{"compound": "m-hafnium oxide", "system": "W-for-Hf substitution complexed with an Al-for-Hf substitution, in its lowest form at each charge", "method": "r²SCAN", "remark": "the supercell may bias an open shell's anisotropy; not checked against measurements", "slope of the formation energy with tensile biaxial strain in the (001) plane (charge -1, Fermi level at the valence band top) [meV/%]": 188, "slope of the formation energy with tensile strain under uniaxial stress along [100] (charge -1, Fermi level at the valence band top) [meV/%]": -11}
{"compound": "monoclinic zirconia", "space_group": "P2₁/c", "system": "Si-for-Zr substitution complexed with a Ge-for-Zr substitution, in its lowest form at each charge", "method": "DD-r2SCAN", "remark": "the supercell may bias an open shell's anisotropy; not checked against measurements", "slope of the formation energy with tensile biaxial strain in the (001) plane (charge +1, Fermi level at the valence band top) [meV/%]": 221, "slope of the formation energy with tensile strain under uniaxial stress along [100] (charge +1, Fermi level at the valence band top) [meV/%]": 28}
{"compound": "monoclinic gallium oxide", "system": "Fe-for-Ga substitution complexed with a F-for-O substitution, in its lowest form at each charge", "method": "DD-r2SCAN", "remark": "the supercell may bias an open shell's anisotropy; not checked against measurements", "slope of the formation energy with tensile biaxial strain in the (001) plane (charge 0) [meV/%]": -106, "slope of the formation energy with tensile strain under uniaxial stress along [100] (charge 0) [meV/%]": -10}
{"compound": "bixbyite In2O3", "space_group": "Ia-3", "system": "Zn on In's site next to Zr on In's site, in its lowest form at each charge", "method": "DD-r2SCAN", "remark": "the pair may not be bound; the supercell may bias an open shell's anisotropy; not checked against measurements", "slope of the formation energy with tensile biaxial strain in the (001) plane (charge +2, Fermi level at the valence band top, minimum over orientations) [meV/%]": -24, "slope of the formation energy with tensile biaxial strain in the (001) plane (charge +2, Fermi level at the valence band top, maximum over orientations) [meV/%]": 57, "slope of the formation energy with tensile strain under uniaxial stress along [110] (charge +2, Fermi level at the valence band top, minimum over orientations) [meV/%]": -10, "slope of the formation energy with tensile strain under uniaxial stress along [110] (charge +2, Fermi level at the valence band top, maximum over orientations) [meV/%]": 31}
{"compound": "magnesium oxide", "system": "Re-for-Mg substitution, in its lowest form at each charge", "method": "HSE06", "remark": "the supercell may bias an open shell's anisotropy; not checked against measurements", "slope of the formation energy with tensile biaxial strain in the (001) plane (charge 0, minimum over orientations) [meV/%]": -58, "slope of the formation energy with tensile biaxial strain in the (001) plane (charge 0, maximum over orientations) [meV/%]": -26, "slope of the formation energy with tensile strain under uniaxial stress along [110] (charge 0, minimum over orientations) [meV/%]": -27, "slope of the formation energy with tensile strain under uniaxial stress along [110] (charge 0, maximum over orientations) [meV/%]": -12}
{"compound": "cubic yttrium oxide", "space_group": "Ia3̄", "system": "Zr-for-Y substitution complexed with a F-for-O substitution, in its lowest form at each charge", "method": "DD-r2SCAN", "remark": "the supercell may bias an open shell's anisotropy; not checked against measurements", "slope of the formation energy with tensile biaxial strain in the (001) plane (charge +1, Fermi level at the valence band top, minimum over orientations) [meV/%]": 8, "slope of the formation energy with tensile biaxial strain in the (001) plane (charge +1, Fermi level at the valence band top, maximum over orientations) [meV/%]": 37, "slope of the formation energy with tensile strain under uniaxial stress along [110] (charge +1, Fermi level at the valence band top, minimum over orientations) [meV/%]": -13, "slope of the formation energy with tensile strain under uniaxial stress along [110] (charge +1, Fermi level at the valence band top, maximum over orientations) [meV/%]": 43}
{"compound": "cuprite (cuprous oxide)", "system": "Cl-for-O substitution complexed with a Cl-for-O substitution, in its lowest form at each charge", "method": "r²SCAN", "remark": "the supercell may bias an open shell's anisotropy; not checked against measurements", "slope of the formation energy with tensile biaxial strain in the (001) plane (charge -1, Fermi level at the valence band top, minimum over orientations) [meV/%]": 6, "slope of the formation energy with tensile biaxial strain in the (001) plane (charge -1, Fermi level at the valence band top, maximum over orientations) [meV/%]": 39, "slope of the formation energy with tensile strain under uniaxial stress along [110] (charge -1, Fermi level at the valence band top, minimum over orientations) [meV/%]": -44, "slope of the formation energy with tensile strain under uniaxial stress along [110] (charge -1, Fermi level at the valence band top, maximum over orientations) [meV/%]": 60}
{"compound": "HZO", "space_group": "Pc", "system": "N-for-O substitution complexed with a N-for-O substitution, an ordered alloy, in its lowest form at each charge", "method": "r²SCAN", "remark": "the supercell may bias an open shell's anisotropy; not checked against measurements", "slope of the formation energy with tensile biaxial strain in the (001) plane (charge +3, Fermi level at the valence band top) [meV/%]": -255, "slope of the formation energy with tensile strain under uniaxial stress along [100] (charge +3, Fermi level at the valence band top) [meV/%]": -138}
{"compound": "rutile tin dioxide", "system": "Zn-for-Sn substitution complexed with a N-for-O substitution, in its lowest form at each charge", "method": "HSE06", "remark": "the supercell may bias an open shell's anisotropy; not checked against measurements", "slope of the formation energy with tensile biaxial strain in the (001) plane (charge +2, Fermi level at the valence band top) [meV/%]": -109, "slope of the formation energy with tensile strain under uniaxial stress along [100] (charge +2, Fermi level at the valence band top, minimum over orientations) [meV/%]": -37, "slope of the formation energy with tensile strain under uniaxial stress along [100] (charge +2, Fermi level at the valence band top, maximum over orientations) [meV/%]": -8}
{"compound": "α-quartz silica", "space_group": "P3₂21", "system": "Sn-for-Si substitution complexed with a C-for-O substitution, in its lowest form at each charge", "method": "HSE06", "remark": "the supercell may bias an open shell's anisotropy; not checked against measurements", "slope of the formation energy with tensile biaxial strain in the (001) plane (charge -1, Fermi level at the valence band top) [meV/%]": -95, "slope of the formation energy with tensile strain under uniaxial stress along [100] (charge -1, Fermi level at the valence band top, minimum over orientations) [meV/%]": -76, "slope of the formation energy with tensile strain under uniaxial stress along [100] (charge -1, Fermi level at the valence band top, maximum over orientations) [meV/%]": -18}
{"compound": "hexagonal La2O3", "space_group": "P-3m1", "system": "Y on La's site next to Y on La's site, in its lowest form at each charge", "method": "DD-r2SCAN", "remark": "the supercell may bias an open shell's anisotropy; not checked against measurements", "slope of the formation energy with tensile biaxial strain in the (001) plane (charge +1, Fermi level at the valence band top) [meV/%]": 109, "slope of the formation energy with tensile strain under uniaxial stress along [100] (charge +1, Fermi level at the valence band top, minimum over orientations) [meV/%]": 10, "slope of the formation energy with tensile strain under uniaxial stress along [100] (charge +1, Fermi level at the valence band top, maximum over orientations) [meV/%]": 27}
{"compound": "beta-silicon nitride", "space_group": "P6₃/m", "system": "C-for-Si substitution complexed with an Al-for-Si substitution, in its lowest form at each charge", "method": "HSE06", "remark": "the supercell may bias an open shell's anisotropy; not checked against measurements", "slope of the formation energy with tensile biaxial strain in the (001) plane (charge 0) [meV/%]": -146, "slope of the formation energy with tensile strain under uniaxial stress along [100] (charge 0, minimum over orientations) [meV/%]": -115, "slope of the formation energy with tensile strain under uniaxial stress along [100] (charge 0, maximum over orientations) [meV/%]": 64}